Simulation summary

- rhombohedral Ba<sub>2</sub>Ca<sub>5</sub> in #166: r²SCAN average Ba Bader charge 0.54 e, average Ca Bader charge -0.20 e
- tetragonal TiNi<sub>4</sub>Ga<sub>3</sub> in #123: r²SCAN mean interband ε″ (800–2500 nm) 24
- monoclinic CaLaRu<sub>2</sub>Si<sub>4</sub> in #6: r²SCAN cell volume per atom 18.6 Å3/atom
- monoclinic Ba<sub>6</sub>RhAg<sub>2</sub>As in #14: r²SCAN ΔE<sub>f</sub> -0.43 eV per atom
- orthorhombic BaAg<sub>4</sub>Ge in #63: r²SCAN DOS at E<sub>F</sub> 0.28 per eV per atom
- trigonal RbErMgCl<sub>6</sub> in #163: r2SCAN+rVV10 closest Mg–Cl contact distance 2.51 angstrom, closest Er–Cl contact distance 2.61 angstrom, closest Rb–Cl contact distance 3.24 angstrom
- monoclinic C<sub>6</sub>H<sub>10</sub>F<sub>6</sub>N<sub>2</sub>Si in #13: r2SCAN+rVV10 closest N–H contact distance 1.03 angstrom, closest H–C contact distance 1.08 angstrom, minimum C–C interatomic distance 1.39 angstrom, closest Si–F contact distance 1.69 angstrom
- tetragonal Hf<sub>3</sub>MnPt<sub>12</sub> in #123: r²SCAN average Hf Bader charge 2.00 e, average Mn Bader charge 1.11 e, average Pt Bader charge -0.59 e
- triclinic Rb<sub>2</sub>KHgF<sub>6</sub> in #2: r2SCAN shifted to the HSE06 gap n(589 nm, E nearly ⊥ ac) 1.45, index of refraction at 30° to the a-axis for a wavelength of 589 nm 1.64, principal refractive index at 589 nm (axis inclined 31° to c) 1.65
- rhombohedral Mg<sub>4</sub>ZnSn in #166: r²SCAN ε<sub>2</sub>^inter(3 eV) 20, ε<sub>2</sub>^inter(5 eV) 3.1
- orthorhombic Sc<sub>2</sub>Zn<sub>2</sub>Ga in #65: r²SCAN reflectance at a wavelength of 450 nm 46 %, reflectance at a wavelength of 550 nm 44 %, reflectance at a wavelength of 633 nm 51 %, reflectance at a wavelength of 650 nm 52 %
- CaBi4Cu3O12 in Im-3: r2SCAN+U Fermi-level DOS projected onto Ca 3d orbitals (per eV per Ca atom) 0.004, Fermi-level DOS projected onto Bi 6s orbitals (per eV per Bi atom) 0.14, Fermi-level DOS projected onto Bi 6p orbitals (per eV per Bi atom) 0.026, Fermi-level DOS projected onto Cu 3d orbitals (per eV per Cu atom) 0.097, Fermi-level DOS projected onto O 2p orbitals (per eV per O atom) 0.12